[DFT (r2SCAN)] CaIrLaZn [#38]: longest Ca bond length in the first coordination shell = 3.235 Å
[DFT (r2SCAN)] AgCa2Cu3Ni6 [#44], +1.5% uniaxial deformation along [001]: longest Ca bond length in the first coordination shell = 3.295 Å, average transverse strain = -0.406 %